Calculated properties

Formula; Symmetry; System; Theory; Remark; Result
antimony telluride; -; two-dimensional (2D) nanosheet; PBEsol; -; E_vac − E_VBM 4.95 eV
rhombohedral ordered MnZr0.5Ti0.5O3; R3, #146; +3.6% isotropic strain within the (0001) plane; PBEsol; not the ground state; cell volume per atom 11.7 A^3/atom
cubic perovskite lanthanum aluminate; -; -0.8% isotropic strain within the (001) plane; LDA; -; "energy difference ΔE with respect to the unstrained lattice 1.889 meV/atom; average in-plane normal stress (+ tensile, − compressive) -3.601 GPa"
MgGeN2; P3m1; -; PET-OMat-S+D3(BJ) (machine-learned potential); -; "Voigt–Reuss–Hill shear modulus 72.94 GPa; Hill Young's modulus EH 185.1 GPa; elastic tensor component C11 240.4 GPa; elastic tensor component C12 95.14 GPa; elastic tensor component C13 57.72 GPa; elastic tensor component C33 299.2 GPa"